Calculated properties

1. Y₄CoGa (C2/c): r2SCAN meta-GGA (remark: metallic, and in good metals electrons carry most of the heat) Pugh's ductility index (B/G) 2.42, longitudinal sound velocity v_L 3.82 km s⁻¹, shear sound velocity 1.97 km s⁻¹, average sound velocity 2.21 km s⁻¹, Debye characteristic temperature 221 K, lower limit of lattice thermal conductivity 0.49 W m-1 K-1
2. NASICON-type PbTi₄(PO₄)₆: r2SCAN meta-GGA Pugh's ductility index (B/G) 1.25, longitudinal sound velocity v_L 6.37 km s⁻¹, shear sound velocity 3.96 km s⁻¹, average sound velocity 4.37 km s⁻¹, Debye characteristic temperature 552 K, lower limit of lattice thermal conductivity 1.4 W m-1 K-1
3. Pd₈GaGe₂ (C2/m): r2SCAN meta-GGA (remark: metallic, and in good metals electrons carry most of the heat) Pugh's ductility index (B/G) 5.13, longitudinal sound velocity v_L 4.34 km s⁻¹, shear sound velocity 1.71 km s⁻¹, average sound velocity 1.93 km s⁻¹, Debye characteristic temperature 233 K, lower limit of lattice thermal conductivity 0.71 W m-1 K-1
4. SrNiIrCu (R3m): r2SCAN meta-GGA (remark: metallic, and in good metals electrons carry most of the heat) Pugh's ductility index (B/G) 2.46, longitudinal sound velocity v_L 4.07 km s⁻¹, shear sound velocity 2.09 km s⁻¹, average sound velocity 2.34 km s⁻¹, Debye characteristic temperature 259 K, lower limit of lattice thermal conductivity 0.63 W m-1 K-1